DFT results

At the DFT-HSE06 level, a Si dangling bond back-bonded to three O atoms near the Si(001)/SiO2 interface, model 2 (a-SiO2 side of interface 1, d = 2.6 Å) (remark: one site in one model; its depth differs with its charge; this method missed its lab check) shows a +1/0 trap level above the silicon valence band edge of 0.01 eV, a distance of the (+1/0) trap level below E_C of Si of 1.11 eV, a thermodynamic charge-state transition energy (+1/0) measured from the valence band top of amorphous SiO2 of 3.78 eV and an E_CBM(a-SiO2) − ε(+1/0) of 3.69 eV.